Computed values

1. amorphous HfO2 surface with an OH density of 6.7 nm⁻², reaction C6H4N3* + H2O → benzotriazole + OH* at a full inhibitor layer of benzotriazole (bound by benzotriazole + OH* → C6H4N3* + H2O; 4.2 per nm²), lateral cell area 1.19 nm², under 10 Pa of gas: transition-state theory on optB88-vdW//r²SCAN+rVV10 (remark: r2SCAN+rVV10 missed its lab check on layers' densities and losses; one patch of a glass that a learned potential made) Arrhenius activation energy of the reaction from the adsorbed state at 250 °C 0.17 eV, base-10 logarithm of the unimolecular rate constant from the adsorbed state in s⁻¹ at 250 °C 10.7, log10 of the rate constant of the reverse reaction in s⁻¹ at 250 °C 13.0, Arrhenius desorption energy E_des of the gaseous product, T = 250 °C 1.05 eV, log10 k_des (k_des in s⁻¹) for the gaseous product at 250 °C 8.6, log10 of the reactive uptake coefficient at 250 °C -1.7
2. native oxide of molybdenum, modeled as amorphous MoO3 with 4.1 OH per nm², H2O adsorbed on a full inhibitor layer of butanethiol (bound by BuSH + OH* → C4H9S* + H2O; 4.1 per nm²), lateral cell area 1.46 nm², under 10 Pa of gas: transition-state theory on r²SCAN+rVV10 (remark: this method missed its lab check on layers' densities and losses; one patch of a glass that a learned potential made) log10(θ) at adsorption-desorption equilibrium for the intact molecule, 250 °C, reactions ignored -5.7
3. amorphous SiO2 surface with an OH density of 4.1 nm⁻², reaction O-[C10H23Si]* + MoCl5 → O-MoCl4* + [C10H23Si]Cl at a full inhibitor layer of (dimethylamino)dimethyl(octyl)silane (bound by SiMe2(nOct)(NMe2) + H* → SiC10H23* + C2H7N; 2.8 per nm²), lateral cell area 1.45 nm², under 10 Pa of gas: transition-state theory on HSE06-D3(BJ)//r²SCAN+rVV10 (remark: not checked against measurements; one patch of a glass that a learned potential made; the slab has a lower form; with estimated vibrations) Arrhenius activation energy of the reaction from the adsorbed state at 400 °C 2.63 eV, base-10 logarithm of the unimolecular rate constant from the adsorbed state in s⁻¹ at 400 °C -7.5, log10 of the rate constant of the reverse reaction in s⁻¹ at 400 °C 4.5, log10 of the reactive uptake coefficient at 400 °C -17.8
4. bare W(110), triisobutylaluminium adsorbed on a full inhibitor layer of aniline (bound by aniline → C6H6N* + ½ H2; 2.7 per nm²), less one molecule per cell,, 1.48 nm² cell: r²SCAN+rVV10 shortest distance from the molecule's Al to the surface's W 3.02 angstrom, Al height of the precursor above the pristine layer's top heavy atom 0.2 angstrom, sum of the Bader net atomic charges over the adsorbed molecule -0.20 e
5. clean Cu(111), reaction [C4H9S]* + Co(CO)3(NO) → [C4H9S]Co(CO)2(NO)* + CO at a full inhibitor layer of butanethiol (bound by BuSH → C4H9S* + ½ H2; 6.1 per nm²), less one molecule per cell,, lateral cell area 1.48 nm², under 10 Pa of gas: transition-state theory on optB88-vdW//r²SCAN+rVV10 (remark: not checked against measurements; the top may be a constrained point on the way into the layer; with estimated vibrations) Arrhenius activation energy of the reaction from the adsorbed state at 250 °C 1.54 eV, base-10 logarithm of the unimolecular rate constant from the adsorbed state in s⁻¹ at 250 °C -2.3, log10 of the rate constant of the reverse reaction in s⁻¹ at 250 °C 12.8, log10 of the reactive uptake coefficient at 250 °C -13.9
6. 4H-SiC(0001), with one OH on each top Si atom, reaction Ru(PhEt)(Et-chd) → Ru(PhEt)* + Et-chd (with further changes of bonds; Ru(PhEt)(Et-chd) = (1-ethyl-1,4-cyclohexadiene)(ethylbenzene)ruthenium), 0.98 nm² cell: optB88-vdW//r²SCAN+rVV10 (remark: not checked against measurements; on the hexagonally stacked one of this polytype's two terraces) energy of the separated products relative to the separated reactants, with surface annealing 1.34 eV
7. (2×1)-reconstructed Si0.5Ge0.5(100) with each dimer atom capped by one H, reaction Si-H* + GeCl4 → Si-Cl* + GeHCl3, surface cell area 1.22 nm²: r²SCAN+rVV10 (remark: one random arrangement of the alloy) length of the Si-Cl bond created by the reaction, measured in the product 2.08 angstrom
8. clean Ru(0001), H2O adsorbed on a full inhibitor layer of butanoic acid (bound by nPrCOOH → C4H7O2* + ½ H2; 6.3 per nm²), surface cell area 1.57 nm²: r²SCAN+rVV10 (remark: includes a rearrangement of the surface) shortest distance from the molecule's O to the surface's Ru 2.14 angstrom, shortest distance from the molecule's H to the surface's O 1.63 angstrom, sum of the Bader net atomic charges over the adsorbed molecule 0.07 e